{"compound": "Ca2Ni3GaSi4", "space_group": "C222", "system": "Pd substituting for Ni (4-fold site), 1 in 9", "method": "DFT (r2SCAN)", "substitution energy E_sub [eV]": -0.65}
{"compound": "TaRhP", "space_group": "Pnma", "system": "P-site S, 1 of 8 replaced", "method": "MACE-MPA-0 (machine-learned potential)", "substitution energy E_sub [eV]": 1.27}
{"compound": "La2SnO5", "space_group": "Pbam", "system": "(010) slab, film thickness 9.7 Å", "method": "DFT (r2SCAN)", "electron affinity (EA) [eV]": 1.61}
{"compound": "cadmium metastannate (CdSnO3)", "space_group": "P21/m", "system": "(010) slab, film thickness 6.5 Å", "method": "DFT (r2SCAN)", "surface formation energy [J m-2]": 1.17}
{"compound": "Hg8N4I3Cl", "space_group": "P-3m1", "method": "DFT (PBEsol)", "average volume per atom [Å³/atom]": 27.3}
{"compound": "Ba2HgAsBi", "space_group": "Cmc21", "system": "(100) slab, film thickness 9.5 Å", "method": "hybrid DFT (HSE06)", "calculated minimum direct energy gap [eV]": 0.631}
{"compound": "In2CrMnO6", "space_group": "P1", "system": "neutral vacancy on the O sublattice (site 2 of 6), 30 atoms/cell", "method": "optB88-vdW", "total magnetic moment per cell [μB]": 21, "largest atomic spin magnetic moment [μB]": 4.151}
{"compound": "Sr2CuFeO3S", "space_group": "P4/nmm", "system": "(100) surface, 5.8 Å film", "method": "hybrid DFT (HSE06)", "remark": "doubtful", "electron affinity (EA) [eV]": 2.70}